With DFT (PBEsol), we obtain for a (10-11)-oriented surface of V2SnC MAX phase (P63/mmc, hexagonal) a surface energy σ of 1.87 J m-2.
Calculations on a (320)-oriented surface of GdRuGa3 (Pm-3m, cubic) with r²SCAN+rVV10 yield a surface energy σ of 1.73 J m-2.
Calculations on a (101)-oriented surface of Ca2La2In2N (I41/amd, tetragonal) with r2SCAN meta-GGA yield a surface energy σ of 0.75 J m-2.
With r²SCAN+rVV10, we obtain for the (111) surface of Pd5Te (C2/m) a surface energy σ of 1.52 J m-2.
Calculations on a (201)-oriented surface of Zr8C2N3 (C2/m, monoclinic) with r2SCAN meta-GGA yield a surface energy σ of 2.17 J m-2.
Calculations on a (110)-oriented surface of La4S3 (I-43d, cubic) with r2SCAN meta-GGA yield a surface energy σ of 0.84 J m-2.
Calculations on a (103)-oriented surface of Tb2Mg (I4/mmm, tetragonal) with r2SCAN meta-GGA yield a surface energy σ of 0.96 J m-2.
With r2SCAN meta-GGA, we obtain for a (10-10)-oriented surface of ThNbSi3 (P63/mmc, hexagonal) a surface energy σ of 1.66 J m-2.
With r2SCAN meta-GGA, we obtain for a (321)-oriented surface of Pr12Ni6Zn (Im-3, cubic) (nonmagnetic calculation) (remark: perhaps lowered by a distortion) a surface energy σ of 0.94 J m-2.
Calculations on a (101)-oriented surface of defect chalcopyrite zinc thiogallate (I-4, tetragonal) with r²SCAN+rVV10 (remark: may be polar) yield a surface energy σ of 0.73 J m-2.
With r²SCAN+rVV10, we obtain for the (111) surface of Hg2In5Te2 (Cmce) a surface energy σ of 0.46 J m-2.
With r2SCAN meta-GGA, we obtain for a (001)-oriented surface of TmRuPO (P4/nmm, tetragonal) a surface energy σ of 1.26 J m-2.